Calculated properties

wurtzite GaN (space group P63mc), interstitial O, charge -1, spin 1/2, about Cs symmetry, nucleus: Ga with 1 O at 1.80 Å and 3 N at 1.93 to 1.94 Å, 3.13 Å from the atom with the most spin by HSE (remark: this charge is never the stable one; the isotropic part lacks core polarization) => smallest-magnitude principal value of the ⁶⁹Ga hyperfine tensor -31.1 MHz, ⁶⁹Ga principal hyperfine coupling constant (second largest in magnitude) -33.5 MHz, ⁶⁹Ga principal hyperfine coupling constant (largest in magnitude) -36.6 MHz